- monoclinic Y2Ag2Te3S [Cm, No. 8]: r2SCAN+rVV10 and r2SCAN largest shear thickness coupling k2 1.9 %, largest clamped film e31f 0.43 C/m², largest harvesting figure 1.2 GPa
- hexagonal SrZnOSe [P63mc, No. 186]: r2SCAN largest shear thickness coupling k2 5.1 %, largest clamped film e31f 0.48 C/m², largest harvesting figure 2.7 GPa
- monoclinic GeAsP [P21, No. 4]: r2SCAN+rVV10 and r2SCAN largest shear thickness coupling k2 0.7 %, largest clamped film e31f 0.20 C/m², largest harvesting figure 0.32 GPa
- orthorhombic ordered Cd0.5Zn0.5O [Pna21, No. 33]: r2SCAN largest shear thickness coupling k2 23.6 %, largest clamped film e31f 1.69 C/m², largest harvesting figure 24.5 GPa
- Zn4MnSe5 [Cm]: r2SCAN and PBEsol+U largest shear thickness coupling k2 0.0 %, largest clamped film e31f 0.03 C/m², largest harvesting figure 0.01 GPa
- monoclinic Ba2TiOF6 [Cc, No. 9]: r2SCAN largest shear thickness coupling k2 4.6 %, largest clamped film e31f 0.41 C/m², largest harvesting figure 1.5 GPa
- tetragonal HfZr2Ni4Sb4 [I-42m, No. 121]: r2SCAN largest shear thickness coupling k2 0.0 %, largest clamped film e31f 0.03 C/m², largest harvesting figure 0.01 GPa
- VOF [P21]: r2SCAN+U and HSE06 largest shear thickness coupling k2 6.4 %, largest clamped film e31f 0.82 C/m², largest harvesting figure 5.7 GPa